Formula & Case & Functional & Surface energy γ [J/m²] \\
\hline
orthorhombic PdSi(010) surface & 3.5 Å thick film & PET-OMat-S (machine-learned potential) & 1.16 \\